| crystal | symmetry | method | remark | bulk over shear modulus | longitudinal sound speed [km/s] | transverse sound speed [km/s] | mean sound speed [km/s] | Debye temperature [K] | minimum lattice thermal conductivity [W/(m K)] |
|---|---|---|---|---|---|---|---|---|---|
| Ba2IrO6 | Fm-3m | r²SCAN | metallic, and in good metals electrons carry most of the heat | 2.71 | 3.73 | 1.86 | 2.08 | 250 | 0.68 |
| C4 Ca1 La1 | C2/m, no. 12 | r²SCAN | metallic, and in good metals electrons carry most of the heat | 2.14 | 5.69 | 3.05 | 3.41 | 399 | 1.0 |